DFT results

Calculations on the point defect W_In in rhombohedral ZnInGaO4 (R3m) (ordered model, charge +2, 1 unpaired electron, no free-carrier scattering, averaged over directions) with HSE06 (partly with r2SCAN force constants) + T-matrix and Boltzmann transport (remark: the same calculation in r2SCAN missed its lab check on dopants that give free carriers; the defect's scattering is probably a little low; leaves out scattering by the defect's spin or reorientation; the change in the bonds probably reaches beyond the atoms calculated; the real, disordered material conducts heat much less well) yield a threshold defect concentration (lowering the lattice thermal conductivity at 300 K by 10%) of 3e+19 cm⁻³ and a threshold defect concentration (lowering the lattice thermal conductivity at 300 K by 50%) of 6.8e+20 cm⁻³.
Calculations on the decomposition of surface-bound SiI2N(CH3)2 to surface-bound N(CH3)2 and SiI2 on silicon-terminated Mo5Si3(110) with harmonic transition-state theory on rev-vdW-DF2 (remark: this method missed its lab check on barriers) yield a log10 of the forward rate constant in s⁻¹ (200 °C) of 8.6, a log10 of the forward rate constant in s⁻¹ (300 °C) of 9.5, a log10 of the forward rate constant in s⁻¹ (400 °C) of 10.1 and a log10 of the backward rate constant in s⁻¹ (300 °C, per site at unit coverages) of 2.6.
With r2SCAN, we obtain for the recoil ejection of Ga from the surface of clean GaSb(110) (kick along the outward normal to the Ga atom, which has 3 Ga-Sb bonds to the surface and lies 0.77 Å below the highest atom, 1.58 nm² cell at 0 K) a mean length of its Ga-Sb bonds to the surface (before the kick) of 2.63 Å, a Bader charge of the kicked Ga (before the kick) of 0.32 e and a mean Bader charge of the Sb bonded to it (before the kick) of -0.30 e.
Calculations on iridium atoms randomly occupying tungsten lattice sites in cubic W (Im-3m) (3.0 per 100 lattice sites, atoms at rest, averaged over directions) with r2SCAN + Kubo-Greenwood on PBEsol geometries yield a residual resistivity of 17.4 μΩ cm and a residual resistivity per defect concentration of 5.8 μΩ cm per % of sites.
Calculations on acetic acid adsorbed on amorphous Si3N4 with 4.3 F and 4.3 NH per nm² (coverage 0.86 per nm², reacted: split into C2H3O2 (on Si) and H (on N), 1 O-H bond opened) with RPBE-D3//r2SCAN+rVV10 (remark: not checked against measurements; one small patch, and a learned potential made the glass; the surface is metastable, as it has a lower form; other products may be lower) yield a reactive adsorption energy from the gas (negative if exothermic) of -0.81 eV.
Calculations on interstitial Cl in a stack of amorphous HfO2 between TiN(001) electrodes (2.3 Å from the electrode's outer plane at interface 1, 8.6×10¹³ per cm²) with LAK (remark: one site in one model; the defect moves or rebonds away from this site; includes a wider rearrangement of the stack; only its sign was checked against measurements) yield a shift of the electron barrier (positive if the effective work function rises) of 0.08 eV.
Calculations on the recoil ejection of HfF from the surface of initially bare monoclinic HfO2(-111), then modified (O replaced by 2 F: 0.8 per nm²) (kick along the outward normal to the group HfF as a whole with ligands that it shared with its neighbours, which has 6 Hf-O and 2 F-Hf bonds to the surface and whose Hf lies 1.59 Å below the highest atom, 1.31 nm² cell at 0 K) with r2SCAN molecular dynamics (remark: not checked against measurements) yield an outward kinetic energy left to the HfFO2 once it has escaped (estimated after a recoil of 28.44 eV) of 7.10 eV.
With r2SCAN, we obtain for P on C's site next to Ti on Si's site in 4H-SiC (P63mc) (in its lowest form at each charge) (remark: not checked against measurements) a relaxation volume (charge +1, Fermi level at the valence band top) of 15.5 Å³, a relaxation volume (charge +1, Fermi level at the conduction band bottom) of 15.9 Å³, a slope of the formation energy with tensile biaxial strain in the (001) plane (charge +1, Fermi level at the valence band top) of -581 meV/% and a slope of the formation energy with tensile strain under uniaxial stress along [100] (charge +1, Fermi level at the valence band top) of -232 meV/%.
Calculations on an In atom (bonded to 5 O; to 6 O without the defect; 3.77 Å from the defect) at an O vacancy holding one H (charge +1; as H on metal; the missing O was bonded to 4 In; nearest metals In at 1.9 Å, In at 2.3 Å, In at 2.6 Å, In at 2.8 Å and In at 3.3 Å) in a-In-Ga-O (cation ratio In:Ga = 3:1) with r2SCAN (remark: such values missed their lab check, which had only other elements; a learned potential made the glass) yield a quadrupole coupling C_Q of ¹¹⁵In of -182 MHz and a field-gradient asymmetry η of 0.49.
With DD-r2SCAN, we obtain for the Na_i-B_Si associate in α-quartz SiO2 (in its lowest form at each charge) (remark: not checked against measurements) a lowest principal value of the elastic dipole (positive if it expands the crystal) (charge 0) of -4.3 eV, a middle principal value of the elastic dipole (positive if it expands the crystal) (charge 0) of -2.4 eV and a highest principal value of the elastic dipole (positive if it expands the crystal) (charge 0) of 4.6 eV.
Calculations on initially clean Al(100) after adsorption of 6.3 Br atoms per nm² (1.27 nm² cell) with r2SCAN+rVV10 (remark: a rebuilt layer, which a real surface needn't reach; from a provisional projection) yield a mean ICOHP of the intact back bonds to Al before the modification (surface Al bonded to 1 Br of the added atoms) of -2.02 eV and a mean ICOHP of the intact back bonds to Al after the modification (surface Al bonded to 1 Br of the added atoms) of -1.67 eV.
With optB88-vdW//rev-vdW-DF2, we obtain for SiBrCH3* → CH3* + SiBr* on Mo(110) (remark: not checked against measurements) a reaction energy (each species adsorbed separately) of -0.76 eV.
Calculations on the point defect Fe_Zn in tetragonal MgZnSe2 (P-4m2) (an ordered alloy) with DD-RSH-CAM yield a distance from the Fe atom to its nearest neighbour, Se (charge +1) of 2.44 Å, a displacement of the Fe atom from the lattice site (charge +1) of 0.00 Å, a distance from the Fe atom to its nearest neighbour, Se (charge 0) of 2.53 Å and a displacement of the Fe atom from the lattice site (charge 0) of 0.00 Å.
With harmonic transition-state theory on rev-vdW-DF2, we obtain for tmm ligand loss from adsorbed Ru(tmm)(CO)3, giving Ru(CO)3* + tmm* on Ru(10-15) precovered with 8.9 O per nm² (1.69 nm² cell, tmm: trimethylenemethane) (remark: this method missed its lab check on clean surfaces' barriers; the layer rearranges into a higher form than its reference, and a lower one may exist; an adsorbed state may be short-lived; the layer has a lower arrangement that the search missed; the search may have missed a lower arrangement of the layer; may be too fast, as any rise to the separated fragments isn't counted) a log10 of the forward rate constant in s⁻¹ (200 °C) of 2.1, a log10 of the forward rate constant in s⁻¹ (300 °C) of 4.2 and a log10 of the forward rate constant in s⁻¹ (400 °C) of 5.7.
Calculations on gaseous GeMe3(NiPr2) (name: (diisopropylamino)trimethylgermane) with ωB97M-V//ωB97X-D3(BJ) yield a change in the cation's energy on relaxing from the neutral's geometry of -0.44 eV.
Calculations on an O vacancy near the interface of Al2O3 on In-terminated InAs(001) (1.1 Å into the amorphous Al2O3 from interface 2, the lower cation-terminated (001) face of InAs against Al2O3, at a site bonded to 2 Al + 1 In) with HSE06 (remark: one site in one model; shallow levels aren't counted; a lower structure may be missing) yield a stable charge across the gap of InAs of 2 e.